When Si on B's site in calcite-type InBO3 [R-3c] is calculated with HSE06, the trap level E_t − E_v (+/0) is 4.40 eV and the donor ionization energy (+/0) is 0.30 eV.
When dilute B substituting for Si (B_Si) in hexagonal VSi2 is calculated with r²SCAN (remark: with a chemical potential of -0.29 eV for the replaced atom), the enthalpy of solution from the pure element is 1.01 eV.
When the (0001) surface of Ti3NbAl2C2 [P3m1] (ending in Al over Ti, C, Ti, Al and Nb and, on the other side, ending in Ti over C and Nb) is calculated with r²SCAN, the average surface formation energy is 2.15 J/m² and the average isotropic surface stress (positive = tensile) is 1.5 N/m.
We ran r²SCAN+rVV10 with HSE06 band edges on Sb on Sn's site in Ag2BeSnSe4 [I-42m] (in the growth that favours it most) (remark: further charges may be stable) and found that its defect formation energy with E_F halfway between the VBM and CBM is 0.82 eV.
We ran r²SCAN+U on Mn and Sr on each other's sites in Sr5Mn5O13 [P4/m] (charge: 0) and found that its formation energy of a close antisite pair is 4.14 eV.
When half-Heusler YPdBi(111) surface [F-43m] (Y-terminated, with Pd beneath, from the bulk band edges) is calculated with r²SCAN, the ionization potential is 3.0 eV.
When O substituting for S (OS) in monoclinic S1 Se2 [C2] (in the growth limit that most favours this defect) is calculated with r²SCAN+rVV10 with HSE06 band edges, the formation energy E_f of the defect with charge +2 for a Fermi level at the top of the valence band is 1.82 eV, the formation energy E_f of the defect with charge +1 for a Fermi level at the top of the valence band is 1.77 eV, the formation energy E_f of the defect with charge 0 for a Fermi level at the top of the valence band is 1.23 eV, the formation energy E_f of the defect with charge -1 for a Fermi level at the top of the valence band is 2.81 eV and the formation energy E_f of the defect with charge -2 for a Fermi level at the top of the valence band is 4.54 eV.
When orthorhombic Fe5 Mn1(102) surface [Amm2] (MnFe-terminated, with 2 Fe beneath) is calculated with r²SCAN, the WF is 4.1 eV.
We ran r²SCAN on the (111) surface of Mg(NO3)2 [Pa-3] (ending in 3 O over N3O3, from the bulk band edges) and found that its ionization potential is 8.4 eV.
We ran r²SCAN+rVV10 on rhombohedral Ba3 Se8 V2(01-15) surface [R-3m] (terminated by 3 Se, with Se beneath) and found that its theoretical surface electronic gap is 0.97 eV.
We ran r²SCAN on Ba2YAg5S6 [C2/m] and found that its mean atomic volume is 23 Å^3/atom.
We ran r²SCAN+rVV10 on monoclinic Au1 Ba6 N2 [C2/m] and found that its d_NN(Ba–N) is 2.70 Å and its d_NN(Ba–Au) is 3.15 Å.
We ran r²SCAN+rVV10 on monoclinic In1 Sn1 Te3 [C2/m] and found that its interlayer spacing in the crystal is 11.17 Å and its shortest interatomic distance between layers is 3.47 Å.
We ran HSE06 on the (001) surface of Sr3ZnCoO6 [C2/c] (ending in O over SrZn, from the bulk band edges) and found that its ionization potential is 5.2 eV.
When an Ag self-interstitial (Ag_i) in monoclinic AgSbS2 [C2/c] is calculated with HSE06, the trap level E_t − E_v (+/-) is 1.47 eV and the trap depth E_c − E_t (+/-) is 0.65 eV.
We ran r²SCAN with HSE06 band edges on Mg vacancy in YMgInS4 [Imma] (remark: further charges may be stable) and found that its trap level E_t − E_v (4+/2+) is 0.06 eV, its trap depth E_c − E_t (4+/2+) is 1.66 eV, its trap level E_t − E_v (2+/0) is 0.62 eV, its trap depth E_c − E_t (2+/0) is 1.10 eV, its trap level E_t − E_v (0/2-) is 1.29 eV and its trap depth E_c − E_t (0/2-) is 0.43 eV.